Calculated properties

clean Mo(110) surface versus an a-Ta2O5 surface with 4.7 OH groups per nm², initial uptake of MoCl5 after the inhibitor ethanol (100 Pa; a full layer wherever it stays), under 10 Pa of precursor | transition-state theory on rev-vdW-DF2//r²SCAN+rVV10 (no better than guessing on published processes) (remark: this method missed its lab check on sticking probabilities; first steps on ideal surfaces, not a film's selectivity; one patch of a glass that a learned potential made; the limits are for a further step that takes 1 s or no time; the slab has a lower form; this approach missed its lab check on selectivity; uptake on Mo(110) is rough; uptake on Ta2O5 is rough) | lower limit of log10 of the uptake rate on Mo(110) over that on Ta2O5 (250 °C) 3.5 | lower limit of log10 of the uptake rate on Mo(110) over that on Ta2O5 (400 °C) 3.8 | upper limit of log10 of the uptake rate on Mo(110) over that on Ta2O5 (250 °C) 18.8 | upper limit of log10 of the uptake rate on Mo(110) over that on Ta2O5 (400 °C) 18.4